Compound  Space group  System  Method  Remark  Formation energy [eV]
Nb5WCN5  Cm  neutral N vacancy (site 2 of 5), 36-atom cell, from the pure elements  HSE  doubtful: it includes the strain energy of another functional's geometry  3.1
Mg3Pd12Ga  P4/mmm  N_i[0], relative to the pure elements, supercell of 32 atoms  GGA-PBEsol  -  1.2
Ba4SrAu2O8  I4/mmm  Sr_i[0], relative to the pure elements, supercell of 30 atoms  r²SCAN  doubtful  0.0
HfZr2TaSe8  P2/m  v_Se[0] (site 2 of 4), relative to the pure elements, supercell of 24 atoms  PET-MAD-S 1.6 (machine-learned potential)  doubtful: it includes the strain energy of another functional's geometry  3.7